Simulation summary

Task: estimate the rev-vdW-DF2 result for the dissociation of adsorbed CH$_{2}$C into adsorbed CHC and H on the Si/Ti-terminated Ti$_{5}$Si$_{3}$(0001) surface (remark: not checked against measurements; the program warned about an electronic state).
Answer: energy change of the surface reaction, each species adsorbed on its own -1.76 eV

Q: What does harmonic transition-state theory on RPBE//rev-vdW-DF2 give for the conversion of adsorbed CH$_{3}$C(C)C(CH$_{3}$)O and adsorbed oxygen into adsorbed CH$_{3}$C(C)C(CH$_{2}$)O and adsorbed OH on Ru(0001) (remark: the barrier may be too low, as DFT didn't follow the whole path)?
A: The log10 k$_{fwd}$ (s⁻¹ per site, unit coverages) at 200 °C is -2.3, the log10 k$_{fwd}$ (s⁻¹ per site, unit coverages) at 300 °C is 0.2, the log10 k$_{fwd}$ (s⁻¹ per site, unit coverages) at 400 °C is 2.0 and the log10 of the reverse rate constant in s⁻¹ at 300 °C, per site at unit coverages is 7.4.

Task: estimate the r²SCAN+rVV10 result for the reaction [C2F3O2]* + Ru(tmm)(CO)3 → [C2F3O2]Ru(tmm)(CO)2* + CO (Ru(tmm)(CO)3 = tricarbonyl(trimethylenemethane)ruthenium) at a full inhibitor layer of CF3COOH (bound by CF3COOH + NH2* → C2O2F3* + NH3; 3.4 per nm²) on amorphous Si$_{3}$N$_{4}$ with 4.3 NH$_{2}$ and 4.3 NH per 100 Å² of surface (lateral cell area: 1.16 nm²) (remark: an unconfirmed saddle; one patch of a glass that a learned potential made; the slab has a lower form).
Answer: length of the reacting Ru–O bond in the transition-state structure 2.82 Å and length of the reacting Ru–C bond in the transition-state structure 2.95 Å

Task: estimate the scalar-relativistic LDA result for an isolated pair of neutral S and Ca atoms (lowest electronic state found, classical scattering by the repulsive part of the potential, by centre-of-mass energy) (remark: not checked against measurements).
Answer: momentum-transfer cross section at 100 eV 3.31 Å², momentum-transfer cross section at 300 eV 1.94 Å², momentum-transfer cross section at 1000 eV 0.860 Å² and momentum-transfer cross section at 3000 eV 0.375 Å²